a vacant lattice site on the (10-12) surface of Ru in the hcp structure (non-reconstructed surface, lowest-γ termination) was studied in DFT (r2SCAN) (remark: this method missed its lab check on pure metals' adatoms; uses lower magnetic states in which it wasn't relaxed), where its migration energy along [010] equals 1.14 eV, its sum of the formation and migration energies for diffusion along [010] equals 1.99 eV, its migration energy Em for motion across [010] equals 2.15 eV and its Ea (E_f + Em) for diffusion across [010] equals 3.00 eV. Randomly placed interstitial O atoms in NiSi [Pnma] (3.1 per 100 lattice sites) was studied in DFT-PBEsol (remark: a cell changed shape, which a film might not allow), where its N(EF) equals 0.28 states/(eV atom). An O atom (bonded to 2 In and 1 Ga; 3.14 Å from the defect) at an O vacancy (charge +2; the missing O was bonded to 1 In, 1 Ga and 1 Zn; nearest metals Zn at 2.1 Å, In at 2.5 Å, Ga at 3.0 Å, Ga at 3.1 Å and Ga at 3.5 Å) in amorphous InGaZnO4 (cooled at 270 K/ps) was studied in DFT (r2SCAN) (remark: such values missed their lab check; a learned potential made the glass), where its ¹⁷O QCC (C_Q) equals 4.57 MHz and its ηQ equals 0.26. The recoil ejection of CuF from the surface of F-modified Cu(111) (4.6 F nm⁻² added to the bare surface) (kick along the outward normal to the group CuF as a whole with ligands that it shared with its neighbours, which has 9 Cu-Cu and 2 F-Cu bonds to the surface and whose Cu lies 1.45 Å below the highest atom, 0.66 nm² cell at 0 K, one trajectory after a recoil of 5.387 eV) was studied in r²SCAN molecular dynamics (remark: may be off, as the trajectory didn't conserve energy well), where its upward displacement of the CuF after 155.03 fs equals 3.52 Å.